Simulation summary

Formula  Symmetry  System  Method  Remark  Result
InP  F4̄3m, #216  ordered alloy formed by replacing 1 out of every 8 In atoms with Y, In₇YP₈ (F4̄3m), uncharged cell, stretched in the [111] direction with all other strains free to relax  r2SCAN  -  tensile Cauchy stress σ at a strain of 15% 10.7 GPa; tensile Cauchy stress σ at a strain of 15.8% 10.7 GPa; tensile Cauchy stress σ at a strain of 16.2% 10.7 GPa; tensile Cauchy stress σ at a strain of 16.9% 10.5 GPa; tensile Cauchy stress σ at a strain of 17.5% 10.2 GPa
bare α-Al2O3(0001)  -  C atom (bonded to 3 H and N) of intact adsorbed MeNH2, coverage 0.73 per nm²  PBEsol ΔSCF on r2SCAN+rVV10 geometries  not checked against measurements  core-level C 1s binding-energy shift (relative to C bonded to 3 H and N in gaseous MeNH2) 0.37 eV
attack of the HO₂⁻ anion on the Si-N bond of the silicon nitride model cluster Si(NHSiH₃)(OH)₂-NHSiH₃ in aqueous solution, cleaving it with the O-O bond of the anion preserved  -  3 extra explicit H2O, [etchant] = 1 M, associative pathway  r2SCAN-D4/SMD//B3LYP-D4  this method missed its lab check; the change with temperature is unreliable; ωB97M-V's Si-N barriers are far below those from measured etch rates  log₁₀(k_TST/s⁻¹) per bond (80 °C, [etchant] = 1 M) 4.6
TiAl₃  I4/mmm, #139  helium trapped by the titanium vacancy  r2SCAN+rVV10 on rescaled r2SCAN geometries  not checked against measurements  log₁₀ c_v for 50% He trapping at 100 °C (c_v in vacancies per host atom) -35.0; log₁₀ c_v for 50% He trapping at 400 °C (c_v in vacancies per host atom) -19.7; log₁₀ c_v for 50% He trapping at 800 °C (c_v in vacancies per host atom) -12.6
Au on Si's site with added H near the interface of SiO2 on Si0.75Ge0.25(001) strained to Si  -  3.6 Å from interface 1 on the Si₀.₇₅Ge₀.₂₅ side  r2SCAN  one site in one model; not checked against measurements  defect passivation energy with a reservoir of H₂ molecules and a mid-gap Fermi level in Si₀.₇₅Ge₀.₂₅ (negative for an exothermic reaction) 0.34 eV
bare (110) face of RuAl  -  surface Ru atom (bonded to 6 Al and 4 Ru, and to C of the adsorbate; 0.1 Å above the adsorbate-free surface's top heavy atom) beside intact adsorbed NiCp2, adsorbed at a surface density of 1.00 × 10¹⁴ per cm²  r2SCAN+rVV10  partly dissociated, with a bond stretched by over 18%  distance from Ru to its nearest bonded Al neighbour 2.54 angstrom; largest bond length d(Ru–Al) 2.66 angstrom; smallest bond length d(Ru–Ru) 2.84 angstrom; longest Ru–Ru bond length 3.07 angstrom; d(Ru–C_ads) 2.23 angstrom
hafnon (HfSiO₄)  -  F–vacancy defect pair (F(O)–V(O)), charge 0, spin 1/2, about Cs symmetry, nucleus: F with 2 Hf at 2.06 to 2.27 Å and 1 Si at 2.35 Å, part of the defect, 2.35 Å from the atom with the most spin  r2SCAN on HSE06 geometries  this charge is never the stable one  Voronoi atomic spin population ρ 0.063 electrons
Ruddlesden-Popper-type Sr₄Ti₃O₁₀ with calcium substituting for 2 of the strontium atoms in 2 formula units  -  lowest arrangement found, stress-free, space group Pc, the ideal Ruddlesden-Popper cell's axes a ≤ b  PBEsol  the same calculation in PBEsol on the r2SCAN+rVV10 structure missed its lab check; the Ruddlesden-Popper cell can't hold tilts that may lower it  a-axis high-frequency permittivity ε_∞ 5.66; clamped-ion permittivity along the b axis 5.66; optical dielectric constant along the c axis 5.49
diamond-cubic Ge  Fd-3m  Tc on Ge's site, in its lowest form at each charge  DD-r2SCAN  -  E(0/-1) - E_VBM 0.05 eV; shift per unit pressure of the (0/-1) defect level measured from the valence band edge, E_T − E_V -6 meV/GPa; d(E_C − E_T)/dp, 0/-1 level 54 meV/GPa
complex of TiF₃ with GeH₃F produced in the gas-phase abstraction reaction between TiF₄ and GeH₃  -  multiplicity = 2  ωB97X-D3(BJ)  -  entropy relative to the separated reactants at 298 K and 1 bar -124.7 J/(mol K); Hirshfeld charge of the first reactant fragment -0.36 e; N_α − N_β on the first reactant fragment 0.99
W(110)/wz-Al₀.₆₇Sc₀.₃₃N(0001)/W(110) heterostructure under short-circuit conditions  -  8 cation planes thick, ordered alloy with zigzag chains of the rarer cation, bcc W strained to fit the film, abrupt single-domain model, with 1/3 N removed for each outermost cation at its top interface  r2SCAN+rVV10  not checked against measurements  shift in the average of the top and bottom electron barriers on switching the polarization from down to up -0.16 eV; energy per unit area for upward polarization relative to downward 0.57 J m-2; voltage on the top electrode that equalizes the depths of the two ferroelectric wells, to first order -0.26 V
OH,H-passivated AlN(101̄0) (1 OH per outermost Al, 1 H per outermost N)  -  recoil ejection of Al from the surface, outward normal impulse on the aluminum atom, bound to the surface via 4 nitrogen neighbors and recessed 3.09 Å from the highest atom, recoil energy 24.74 eV, one trajectory in a 0.93 nm² cell at 0 K  r2SCAN molecular dynamics  -  kinetic energy of the aluminum atom's motion normal to the surface at 4.11 fs into the trajectory 22.59 eV; kinetic energy of the aluminum atom's motion normal to the surface at 8.5 fs into the trajectory 19.47 eV; kinetic energy of the aluminum atom's motion normal to the surface at 12.38 fs into the trajectory 17.38 eV; kinetic energy of the aluminum atom's motion normal to the surface at 17.34 fs into the trajectory 14.65 eV; kinetic energy of the aluminum atom's motion normal to the surface at 22.76 fs into the trajectory 11.90 eV; kinetic energy of the aluminum atom's motion normal to the surface at 27.68 fs into the trajectory 9.91 eV
the first transition state in the aqueous cleavage of the Si-N bond of Si(OH)3-NHSi(OH)3 (a cluster model of silicon nitride) by HF with H3PO4  -  3 further explicit waters, etchant at 1 mol/L, its parts already together, associative path; at this point: Si-F forms and 2 H transfers  B3LYP-D4/C-PCM  -  distance between the central Si and the leaving N 1.888 angstrom; magnitude of the imaginary vibrational frequency 240 cm⁻¹; silicon–fluorine separation along the forming bond 2.260 angstrom; forming bond–leaving group bond angle 174 deg
vitreous InGaZnO₄  -  reaction In-O + H2 → In-H + H-O of one molecule with one In-O bond, one representative scissile bond (2.19 Å), attacked In centre bound to 6 O, leaving-group O bound to 4 In at 108°, 112° and 139° to the scissile bond  PBE0-D3(BJ) on r2SCAN+rVV10 geometries  barely checked against measurements; a learned potential made the glass; other bonds change too; probably about 0.2 eV too low, to judge by coupled cluster on molecules; the search is unsure in glasses with a metal; reducing the cations instead may be far more favourable  E(TS) − E(free molecule) − E(empty glass) 1.63 eV; barrier height from the molecule's lowest-energy configuration adjacent to the bond 0.97 eV
S(ads) on the Pt (111) facet  -  2.1 × 10¹⁴ S atoms/cm², lowest-energy position  BEEF-vdW on rescaled rev-vdW-DF2 geometries  the same calculation in rev-vdW-DF2 missed its lab check on pure metals  E_ads(S) vs. H₂S(g) − H₂(g) (exothermic if < 0) -1.80 eV
H_i near the a-La₂O₃/a-SiO₂ interface  -  inside the amorphous La₂O₃ film, 1.6 Å off interface 2, +1 state bonded to 1 lanthanum and 1 oxygen, -1 state bonded to 3 lanthanum  HSE06  one site in one model; this method missed its lab check; includes rebonding  ΔQ (+1/-1) 11.4 amu^½ Å
the reaction Al(CH3)2Br* → Al(CH3)Br* + CH3* on Al-terminated D023-ZrAl3(110)  -  -  rev-vdW-DF2  this method puts whole depositions too far uphill  ΔE of reaction with adsorbates at infinite separation -0.05 eV
gaseous Mg(vinyl)2  -  name: divinylmagnesium  binary-encounter-Bethe (BEB) theory on Hartree-Fock orbitals with an ωB97M-V threshold  not checked against measurements  total electron ionization cross section at 10 eV 0.297 Å²; total electron ionization cross section at 12 eV 1.48 Å²
amorphous In-Ga-O with In:Ga = 1:2  -  Ga atom (bonded to 5 O; 3.52 Å from the defect) at interstitial H (charge -1; as H on metal; nearest metals Ga at 1.7 Å, In at 1.9 Å, Ga at 3.1 Å, Ga at 3.2 Å and In at 3.2 Å)  LAK on r2SCAN geometries  such values missed their lab check; a learned potential made the glass; usually not the lowest form at this charge; includes a lasting rearrangement of the glass  ⁷¹Ga quadrupole coupling C_Q (eQV_zz/h) -15.8 MHz
amorphous In-Ga-Zn-O (In:Ga:Zn = 3:1:2)  -  hydroxyl's O at interstitial H (charge -1; with two electrons trapped on metals)  r2SCAN  such values missed their lab check; a learned potential made the glass; most sites may ionize in a larger cell; some sites aren't minima in HSE06; some sites include a lasting rearrangement of the glass; most sites are probably less stable than at charge +1  average magnitude of C_Q = e²qQ/h for ¹⁷O across 28 sites 5.68 MHz; min abs(C_Q) of ¹⁷O over 28 sites 3.00 MHz; maximum absolute nuclear quadrupole coupling constant C_Q of oxygen-17 among 28 sites 7.74 MHz; standard deviation (1σ) of the magnitude of the ¹⁷O quadrupolar coupling constant C_Q over 28 sites 0.98 MHz; absolute value of C_Q(¹⁷O), averaged over the 8 sites with 2 In + 1 Zn coordination 5.72 MHz; absolute value of C_Q(¹⁷O), averaged over the 5 sites with 1 In + 1 Ga coordination 6.75 MHz
the fourth transition state in the aqueous cleavage of the Zr-O bond of Zr(OH)3-OZr(OH)3 (a cluster model of ZrO2) by H3PO4  -  2 further explicit waters, etchant at 1 mol/L, a path on which the metal first binds the new group; at this point: Zr-O breaks  ωB97M-V/SMD//B3LYP-D4  -  Wiberg bond order between the central Zr and the leaving O 0.05; q_IAO(central Zr) 1.77 e; leaving-oxygen IAO charge -0.80 e
uncovered (111) face of aluminum  -  surface Al atom (bonded to 6 Al, and to Cl of the adsorbate; 0.3 Å above the adsorbate-free surface's top heavy atom) beside the adsorbed product of the step SiCl4 → SiCl3* + Cl*, adsorbed at a surface density of 0.91 × 10¹⁴ per cm²  r2SCAN on r2SCAN+rVV10 geometries  the product may have lower forms  net Bader charge of the aluminum atom in the ground state 0.86 e; Bader atomic charge q(Al) in the core-hole final state, hole charge counted -0.39 e
cyclo[CCHCHCH(O)CHCH]_ads → cyclo[CCCHCH(O)CHCH]_ads + H_ads at the iridium (100) surface  -  -  rev-vdW-DF2  not checked against measurements  ΔE of reaction with adsorbates at infinite separation -0.02 eV
F-decorated N dangling bond with two Si neighbours near the interface of Si₃N₄ on the polar surfaces of GaN  -  depth 2.7 Å in a-Si₃N₄ from interface 1 with the Ga face (0001) of GaN  r2SCAN  one site in one model; the carrier is trapped on other atoms nearby; the site was built around H, so may be tight; a lower structure may be missing; not checked against measurements  E_b,F (positive if bound) w.r.t. interstitial F 4.7 Å into amorphous Si₃N₄ at E_F = E_V(GaN) -0.01 eV